First-principles data

## MoAsO₄ (space group Cc, no. 9)
r²SCAN+U results
modulus of rigidity: 57 GPa
E: 145 GPa

## GeVO₄ (space group Cmmm, no. 65)
r²SCAN+U results
modulus of rigidity: 146 GPa
E: 370 GPa

## Cd₄As₂IBr (space group I-42m, no. 121)
r²SCAN+rVV10 results
modulus of rigidity: 12 GPa
E: 31 GPa

## Ti5VNi4 (space group P4/m), no spin
r2SCAN meta-GGA results
modulus of rigidity: 56.4 GPa
E: 152 GPa

## Li₂BeGeO₄ (space group I-4, no. 82)
r2SCAN meta-GGA results
modulus of rigidity: 65 GPa
E: 163 GPa

## Be₂AlF₇ (space group R-3, no. 148)
r2SCAN meta-GGA results
modulus of rigidity: 30 GPa
E: 66 GPa

## Mg₂MnVO₄ (space group P2/m, no. 10)
r2SCAN meta-GGA results
modulus of rigidity: 104 GPa
E: 260 GPa

## Co₂Rh (space group Pnma, no. 62)
r2SCAN meta-GGA results
modulus of rigidity: 94 GPa
E: 248 GPa

## Na₄Mg₄Pb₃ (space group C2/m, no. 12)
r2SCAN meta-GGA results
modulus of rigidity: 20 GPa
E: 48 GPa

## Cu₂NiS₂ (space group P-42₁m, no. 113)
r2SCAN meta-GGA results
modulus of rigidity: 40 GPa
E: 106 GPa

## LiMgZnCoMn2O8 (space group Cmc21)
r²SCAN+U results
modulus of rigidity: 79 GPa
E: 205 GPa

## MgCd₂As₂ (space group P-3m1, no. 164)
r²SCAN+rVV10 results
modulus of rigidity: 24 GPa
E: 65 GPa

## Nb6Mn6BeSi3As2 (space group P3)
r2SCAN meta-GGA results
modulus of rigidity: 108 GPa
E: 263 GPa

## Mg₅Si₂O₈F₂ (space group P2₁/c, no. 14)
r2SCAN meta-GGA results
modulus of rigidity: 78 GPa
E: 194 GPa

## TbFe2Ge2 (space group I4/mmm)
r2SCAN meta-GGA results
modulus of rigidity: 58 GPa
E: 149 GPa

## Cu₃Co₂Se₄ (space group P-42m, no. 111)
r2SCAN meta-GGA results
modulus of rigidity: 27 GPa
E: 71 GPa

## ilmenite-type TiSnO₃ (space group R-3, no. 148)
r²SCAN+rVV10 results
modulus of rigidity: 30 GPa
E: 73 GPa

## ThMn₂GaSi (space group I4mm, no. 107)
r2SCAN meta-GGA results
modulus of rigidity: 67 GPa
E: 164 GPa

## K₂SrTc₂O₅F₂ (space group I4/mmm, no. 139)
r2SCAN meta-GGA results
modulus of rigidity: 48 GPa
E: 124 GPa

## Zr₃Os₄Zn (space group Im-3m, no. 229)
r2SCAN meta-GGA results
modulus of rigidity: 95.6 GPa
E: 250 GPa

## CrV₂O₆ (space group P4₂/mnm, no. 136)
r²SCAN+U results
modulus of rigidity: 107 GPa
E: 277 GPa

## Ca₄GeSi₄O₁₄·5H₂O (space group P1, no. 1)
r²SCAN+rVV10 results
modulus of rigidity: 53 GPa
E: 132 GPa

## Na₄SnO₄ (space group P-42₁c, no. 114)
r2SCAN meta-GGA results
modulus of rigidity: 24 GPa
E: 63 GPa

## ScCoNi4 (space group F-43m)
r2SCAN meta-GGA results
modulus of rigidity: 86 GPa
E: 222 GPa

## Mg2Ta3Be12C10 (space group P4/mmm)
DFT (PBEsol) results
modulus of rigidity: 180 GPa
E: 413 GPa

## AlSiP (space group P3m1, no. 156)
r2SCAN meta-GGA results
modulus of rigidity: 56 GPa
E: 139 GPa

## 4H-BaRhO3 (space group P63/mmc)
DFT (PBEsol) results
modulus of rigidity: 54 GPa
E: 141 GPa

## TaSi₂N₄ (space group P6₃/mmc, no. 194)
r2SCAN meta-GGA results
modulus of rigidity: 81.2 GPa
E: 195 GPa

## Zr₂Co₂NiCuAl₂ (space group R3m, no. 160)
DFT (PBEsol) results
modulus of rigidity: 56 GPa
E: 151 GPa

## Bi₂SbSe₃ (space group P-3m1, no. 164)
r²SCAN+D4 results
modulus of rigidity: 19 GPa
E: 47 GPa

## YRuSiO₆ (space group P-31c, no. 163)
r2SCAN meta-GGA results
modulus of rigidity: 87 GPa
E: 225 GPa

## Ba₂ZnO₃ (space group C2/c, no. 15)
r2SCAN meta-GGA results
modulus of rigidity: 37 GPa
E: 96 GPa